First-principles data

crystal & space group & theory & result \\
\hline
cubic LiLaS2 (lithium lanthanum sulfide) & Fd-3m & DFT (r2SCAN) & density 3.66 g/cm3; energy relative to competing phases 84 meV per atom; E_coh 4.92 eV per atom \\
orthorhombic PbSn2Cl6 (lead tin chloride) & P212121 & r2SCAN+rVV10 & formation energy per atom -1.30 eV per atom \\